Computed values

At the DFT-r2SCAN level, La2Pd3Al2 [Cmcm] shows a shear modulus μ of 19 GPa and an elastic modulus of 53 GPa.